Computed values

## SrFe2P4 (space group I4/mmm)
r2SCAN results
θ_CW: -88 K

## GaIr2Sc4 (space group R-3m), 193Ir Mössbauer effect
r2SCAN results
electric quadrupole splitting at the iridium nucleus: 0.49 mm/s
main component V_zz of the EFG tensor at Ir: 3.15 ×10²¹ V/m²
EFG asymmetry (Ir): 0.00

## Br5ClOsRb2 (space group I4mm), 189Os Mössbauer effect
r²SCAN+rVV10 results
osmium nuclear quadrupole coupling e²Qq: 22.09 mm/s
main component V_zz of the EFG tensor at Os: 31.0 ×10²¹ V/m²
EFG asymmetry (Os): 0.00

## Br10Ce6Os (space group P-1)
r²SCAN+U results
main component V_zz of the EFG tensor at Os: -55.4 ×10²¹ V/m²
EFG asymmetry (Os): 0.10
Os quadrupolar coupling magnitude: 1151 MHz
highest NQR transition frequency for Os: 577 MHz

## B4IrRh4Y2 (space group Fmmm), 193Ir Mössbauer effect
r2SCAN results
electric quadrupole splitting at the iridium nucleus: 3.10 mm/s
main component V_zz of the EFG tensor at Ir: 19.1 ×10²¹ V/m²
EFG asymmetry (Ir): 0.59

## AlPt2Zn (space group I4/mmm)
r2SCAN results
main component V_zz of the EFG tensor at Pt: 13.9 ×10²¹ V/m²
EFG asymmetry (Pt): 0.00

## CsCl-type ruthenium aluminide, V_Al⁰, Al-rich
r2SCAN results
remark: ends as Ru on Al's site beside a vacancy of Ru
defect formation enthalpy ΔH_f: 3.79 eV

## Ca3SnTe4 (space group P4/mmm), free holes
r²SCAN + spin-orbit coupling results
remark: The undoped crystal's own electrons and holes change the coefficient by 10 μV/K or more up to 10¹⁸ per cm³ at 900 K, and the second set's often at heavier doping and lower temperature too. Those values hang on the gap, and on giving electrons and holes the same relaxation time. r2SCAN usually makes a gap too narrow. HSE06 gives these bands a gap of 0.86 eV
maximum PF/τ at 600 K with a Seebeck coefficient of at least 100 μV/K in magnitude: 16 ×10¹⁰ W/(m K² s)

## Pb4TiO6 (space group Cc), electrons
r²SCAN + spin-orbit coupling results
300 K Seebeck coefficient when doped to 1e+21 carriers per cubic centimeter: -38 μV/K

## MgSb4Te7 (space group P-3m1)
r²SCAN + spin-orbit coupling results
remark: The undoped crystal's own electrons and holes change the coefficient by 10 μV/K or more up to 10¹⁸ per cm³ at 300 K, up to 10¹⁹ at 600 K and up to 10²⁰ at 900 K, and the second set's often at heavier doping and lower temperature too. Those values, of which some even have their sign reversed, hang on the gap, and on giving electrons and holes the same relaxation time. r2SCAN can close a real gap. HSE06 gives these bands a gap of 0.12 eV
σ_c/τ (undoped, 600 K): 0.11 ×10¹⁸ per Ω m s

## Ge3HfPt3Sc2 (space group Amm2)
r2SCAN results
Hf quadrupolar coupling magnitude: 267 MHz
highest NQR transition frequency for Hf: 54.9 MHz

## Au2CrFeS4 (space group P-3m1)
r2SCAN results
θ_CW: -90 K

## La2Ni9Sc (space group R-3m)
r²SCAN + spin-orbit coupling results
magnetocrystalline anisotropy K: -0.011 MJ/m³
magneto-crystalline anisotropy energy E_MCA: -0.0014 meV per magnetic atom

## Cu2S2Se2SnZn (space group Fmm2)
r2SCAN results
one-dimensional rms displacement of Cu atoms at 0 K: 0.054 angstrom
one-dimensional rms displacement of Zn atoms at 0 K: 0.049 angstrom
one-dimensional rms displacement of Sn atoms at 0 K: 0.038 angstrom
one-dimensional rms displacement of Se atoms at 0 K: 0.042 angstrom
one-dimensional rms displacement of S atoms at 0 K: 0.051 angstrom

## Cd2O3Zn (space group Imm2)
GW (G₀W₀@HSE06) results
calculated E_g: 2.05 eV

## I41md TaAs(001) on I23 Bi12GeO20(100)
r²SCAN+rVV10 results
remark: this method failed a lab check: work of separation
ideal work of separation: 1.38 J/m2